1. HfTaFe4 [P63mc], -1.5% biaxial strain in the (0001) plane: PET-OMat-S (machine-learned potential) energy relative to the unstrained cell 3.617 meV/atom, mean in-plane stress, positive in tension -2.962 GPa